the reaction Ir(C2H4)2(Cp)* → Ir(C2H4)(Cp)* + C2H4* on Al/Ir-terminated IrAl(110); rev-vdW-DF2 (remark: this method puts whole depositions too far uphill); ΔE_rxn (species adsorbed separately): -2.30 eV
CH3CH2CH2C_ad → CH3CH2CHC_ad + H_ad on the (010) facet of ScSi terminated by both Sc and Si (axis lengths c < a < b); rev-vdW-DF2 (remark: not checked against measurements; the program warned about an electronic state); ΔE_rxn (species adsorbed separately): -0.02 eV
the reaction AlHF* → AlH* + F* on Al-terminated Al3Ti(110); optB88-vdW//rev-vdW-DF2 (remark: this method puts whole depositions too far uphill); ΔE_rxn (species adsorbed separately): 0.44 eV
dissociation of adsorbed C6H6 into adsorbed cyclo[CCHCHCHCHCH] and adsorbed H on Ir(111); RPBE//rev-vdW-DF2 (remark: not checked against measurements); ΔE_rxn (species adsorbed separately): 0.60 eV
otherwise H-terminated Si(001)-(2×1), reaction CH2CH(CH3)2* → H* + CH2C(CH3)2(g) (β-hydride elimination; the group's β H atom goes to the Si atom that bore the alkyl) at the two atoms of one dimer (Si-CH2CH(CH3)2 and Si-H), slab area 2.36 nm² per cell; HSE06-D3(BJ)//r2SCAN+rVV10 (remark: not checked against measurements); ΔE_rxn (to separated products): 1.60 eV; reaction energy (to the adsorbed products, before desorption): 1.35 eV; ΔE for desorption of the volatile product: 0.25 eV
NCCN* → 2 CN* on Mo(110); RPBE//rev-vdW-DF2 (remark: not checked against measurements); ΔE_rxn (species adsorbed separately): -1.10 eV
reaction Ru(CH2CHCHCH)(PhEt)* → Ru(PhEt)* + CH2CHCHCH* on Ru(10-11), PhEt: ethylbenzene; rev-vdW-DF2 (remark: this method puts whole depositions too far uphill); ΔE_rxn (species adsorbed separately): -0.39 eV
bare Cu(111), reaction Et2S → C2H5S* + C2H5* (Et2S = diethyl sulfide), 0.88 nm² cell; rev-vdW-DF2//r2SCAN+rVV10 (remark: not checked against measurements); reaction energy to the adsorbed products relative to the separated reactants (annealed surface): -0.70 eV
amorphous-phase HfAl2O5, reaction Al-O + NH3 → Al-NH2 + H-O of one molecule with one Al-O bond, averaged over 3 representative bonds; rev-vdW-DF2 on r2SCAN+rVV10 geometries (remark: the same calculation in r2SCAN+rVV10 missed its lab check on reaction energies; a learned potential made the glass; the search is unsure in glasses with a metal; at some sites the attacked bond doesn't fully break); reaction energy relative to the gas-phase molecule and the pristine glass (negative = exothermic): 1.90 eV
the reaction Al(CH3)2(Cp)* → Al(CH3)2* + (Cp)* on Al-terminated Al3Ta(110); rev-vdW-DF2 (remark: this method puts whole depositions too far uphill); ΔE_rxn (species adsorbed separately): 0.07 eV
bare (100) face of TiN, reaction MoO2Cl2 → MoO2Cl2* (between the inhibitors) at a full inhibitor layer of aniline (bound by aniline → C6H6N* + ½ H2; 4.5 per nm²), simulation cell cross-section 1.78 nm²; optB88-vdW//r2SCAN+rVV10 (remark: not checked against measurements); reaction energy to the adsorbed products, relative to the separated reactants: -2.42 eV
the reaction N2* → 2 N* on Al/Co-terminated CoAl(110); r2SCAN+rVV10//rev-vdW-DF2 (remark: not checked against measurements; the slab's lower magnetic state isn't used); ΔE_rxn (species adsorbed separately): -0.88 eV
Mo(NH3)* → Mo(NH2)* + H* on the Mo/N-terminated β-Mo2N(001) surface; r2SCAN+rVV10//rev-vdW-DF2 (remark: this method puts whole depositions too far uphill); ΔE_rxn (species adsorbed separately): -0.69 eV
surface reaction SiFI(ads) → SiF(ads) + I(ads) on C49-TiSi2(021) with Si termination (lattice parameters a < c < b); r2SCAN+rVV10//rev-vdW-DF2 (remark: not checked against measurements); ΔE_rxn (species adsorbed separately): -0.78 eV
reaction Al(acac)(CH3)* → Al(acac)* + CH3* on Rh(111), acac: acetylacetonate; rev-vdW-DF2 (remark: this method puts whole depositions too far uphill); ΔE_rxn (species adsorbed separately): 0.34 eV
bare W(110), reaction Mo(NtBu)2(NMe2)2 → Mo(NtBu)2(NMe2)* + NMe2* (Mo(NtBu)2(NMe2)2 = bis(tert-butylimido)bis(dimethylamido)molybdenum) at a full inhibitor layer of acetylacetone (enol) (bound by Hacac → C5H7O2* + ½ H2; 2.7 per nm²), less one molecule per cell,, 1.48 nm² cell; r2SCAN+rVV10 (remark: not checked against measurements; a product has no bond to the surface, and might desorb); reaction energy to the adsorbed products, relative to the separated reactants: -0.53 eV
hydroxylated monoclinic ZrO2(-111) with 4.5 bridging OH/nm², reaction O-Zr(C5H5)(NMe2)2* → O-Zr(C5H5)(NMeCH2)* + HNMe2 (hydrogen transfer between ligands; following O-H* + ZrCp(NMe2)3 → O-Zr(C5H5)(NMe2)2* + HNMe2; the grafted Zr is bonded to two O of the surface), periodic surface cell, 1.33 nm²; RPBE//r2SCAN+rVV10 (remark: not checked against measurements); energy of reaction to the separated products: 1.16 eV; ΔE_rxn (separated products, best site found): 0.46 eV; ΔEr to the adsorbed product state, prior to desorption: 1.52 eV; energy cost of desorbing the gaseous product from the surface: -0.36 eV
the reaction CH2* → CH* + H* on Al-terminated θ-CuAl2(001); RPBE//rev-vdW-DF2 (remark: not checked against measurements); ΔE_rxn (species adsorbed separately): 0.38 eV
amorphous Si3N4, surface groups: 4.3 NH2/nm² + 4.3 NH/nm², reaction N-H* + MoCl5 → N-MoCl4* + HCl at a full inhibitor layer of benzotriazole (bound by benzotriazole + NH2* → C6H4N3* + NH3; 3.4 per nm²), simulation cell cross-section 1.16 nm²; optB88-vdW//r2SCAN+rVV10 (remark: not checked against measurements; its edge-sharing tetrahedra may be unusually reactive; one patch of a glass that a learned potential made; other bonds change too; the by-product is still bonded; the slab has a lower form); energy of the intermediate complex still containing the by-product with respect to the isolated reactants: 0.26 eV
hydrogenated amorphous silicon carbonitride (SiCN:H) with 39% H (modelled as Si36N22C28H54), reaction Si-CH3 + CH3OH → Si-OCH3 + CH4 of one molecule with one Si-CH3 bond, at one 1.86 Å bond picked for a low transition state, with the attacked Si bonded to 2 N and 2 C, and the leaving C to 3 H and 1 Si at angles of 110°, 111° and 112° to the bond; PBE0-D3(BJ) on r2SCAN+rVV10 geometries (remark: the same calculation in r2SCAN+rVV10 missed its lab check on reaction energies; the glass is a bond-switching model); E_products − E_reactants (free molecule and empty glass as reactants, byproduct removed to the gas phase): -1.22 eV
otherwise clean silicon (001)-(2×1) surface whose top atomic layer is germanium, reaction H* + H* → H2(g) (recombinative desorption) at the two atoms of one dimer (Ge-H and Ge-H), periodic surface cell, 2.36 nm²; rev-vdW-DF2//r2SCAN+rVV10 (remark: not checked against measurements; other bonds change too; the surface rearranged as it relaxed); energy of reaction to the separated products: 0.92 eV; ΔEr to the adsorbed product state, prior to desorption: 0.85 eV; energy cost of desorbing the gaseous product from the surface: 0.07 eV
clean Si(001)-2×1, strained by −3.0% in its plane, with its top layer of Sb, reaction 2 Sb (top layer) → Sb2(g) + a dimer vacancy (desorption of a group V dimer) at the two atoms of one dimer (bare Sb and bare Sb), periodic surface cell, 2.22 nm²; HSE06-D3(BJ)//r2SCAN+rVV10 (remark: not checked against measurements; for the first to leave a perfect terrace); energy of reaction to the separated products: 4.65 eV; ΔEr to the adsorbed product state, prior to desorption: 3.31 eV; energy cost of desorbing the gaseous product from the surface: 1.34 eV
amorphous HfO2 with 6.7 OH/nm², reaction O-[C3H9Si]* + Hf(NMe2)4 → O-Hf(NMe2)3* + [C3H9Si]NMe2 (Hf(NMe2)4 = tetrakis(dimethylamido)hafnium) at a full inhibitor layer of hexamethyldisilazane (bound by SiMe3(NHSiMe3) + H* → SiC3H9* + SiC3H11N; 2.5 per nm²), less one molecule per cell,, simulation cell cross-section 1.19 nm²; ωB97M-V//r2SCAN+rVV10 (remark: not checked against measurements; one patch of a glass that a learned potential made; other bonds change too); reaction energy to the adsorbed products, relative to the separated reactants: -1.84 eV; ΔEr for non-interacting reactants going to non-interacting products: -0.66 eV
amorphous SiO2 with 4.1 OH per nm², reaction O-H* + HfCp(NMe2)3 → O-Hf(C5H5)(NMe2)2* + HNMe2 (HfCp(NMe2)3 = (cyclopentadienyl)tris(dimethylamido)hafnium) at a full inhibitor layer of methanesulfonic acid (bound by MeSO3H + OH* → CH3SO3* + H2O; 3.4 per nm²), less one molecule per cell,, 1.45 nm² cell; r2SCAN+rVV10 (remark: not checked against measurements; one patch of a glass that a learned potential made; the slab has a lower form); ΔEr for non-interacting reactants going to non-interacting products: -0.58 eV
the reaction BC* → B* + C* on Al-terminated RuAl(100); optB88-vdW//rev-vdW-DF2 (remark: not checked against measurements); ΔE_rxn (species adsorbed separately): 1.45 eV
decomposition of adsorbed cyclo[CH(SiCl2)CHCHCHCH] to surface-bound cyclopentadienyl and SiCl2 on the silicon-terminated (10-11) face of hexagonal MoSi2; r2SCAN+rVV10//rev-vdW-DF2 (remark: not checked against measurements); ΔE_rxn (species adsorbed separately): 0.46 eV
bare Co(0001) slab, reaction Ru(tmm)(CO)3 → C7H5O3Ru* + H* (by C-H scission; Ru(tmm)(CO)3 = tricarbonyl(trimethylenemethane)ruthenium) at a full inhibitor layer of acetylacetone (enol) (bound by Hacac → C5H7O2* + ½ H2; 2.7 per nm²), less one molecule per cell,, simulation cell cross-section 1.47 nm²; r2SCAN+rVV10 (remark: not checked against measurements; no path to this product was searched; the inhibitors move aside, over an unknown barrier); reaction energy to the adsorbed products, relative to the separated reactants: -1.93 eV
amorphous Al2O3 with 7.2 OH/nm², reaction Mo(CO)6 → Mo(CO)5* + CO at a full inhibitor layer of benzenethiol (bound by PhSH + OH* → C6H5S* + H2O; 2.7 per nm²), simulation cell cross-section 1.11 nm²; optB88-vdW//r2SCAN+rVV10 (remark: not checked against measurements; one patch of a glass that a learned potential made; the slab has a lower form); reaction energy to the adsorbed products, relative to the separated reactants: 1.37 eV; ΔEr for non-interacting reactants going to non-interacting products: 1.09 eV
H-covered Ge(111), reaction SiHSiH3(g) + H* → SiH2(SiH3)* (insertion in a surface bond) at a surface Ge atom, 1.25 nm² cell; ωB97M-V//r2SCAN+rVV10 with a CCSD(T) cluster correction (remark: not checked against measurements; a structure isn't fully relaxed); ΔE_rxn from the separated reactants to the product: -3.02 eV
CpTiCl3* + AlH(CH3)2* → CpTiCl2* + AlH(CH3)2Cl* on the Al-terminated γ-TiAl(110) surface; RPBE//rev-vdW-DF2 (remark: this method puts whole depositions too far uphill; may include the slab's own magnetism; a bond is so stretched that an adsorbate may be little more than its pieces); ΔE_rxn (species adsorbed separately): -0.41 eV
native cobalt oxide, modelled as wurtzite CoO(0001) with 5.7 bridging OH/nm², reaction Hf(OiPr)4 → Hf(OiPr)3* + OiPr* (Hf(OiPr)4 = tetraisopropoxohafnium), simulation cell cross-section 1.40 nm²; HSE06-D3(BJ)//r2SCAN+rVV10 (remark: not checked against measurements); reaction energy to the adsorbed products, relative to the separated reactants: -2.28 eV
reaction TaNBr* → TaN* + Br* on N-terminated ε-TaN(10-11); rev-vdW-DF2 (remark: this method puts whole depositions too far uphill); ΔE_rxn (species adsorbed separately): 0.06 eV